Calculated properties

cubic zinc blende Al₀.₆₇Sc₀.₃₃N with As replacing 8.33% of the anions, stress-free, one quasi-random Al32Sc16N44As4 cell; r2SCAN+rVV10; mean Bader net atomic charge on aluminum 2.46 e; mean Bader net atomic charge on scandium 1.88 e; mean Bader net atomic charge on nitrogen -2.27 e; mean Bader net atomic charge on arsenic -2.15 e